Calculated properties

compound & space group & theory & hole mass (harmonic mean over directions) [m_e] \\
\hline
CdPb$_{3}$S$_{5}$Sn & No. 160 & r2SCAN meta-GGA & 0.267 \\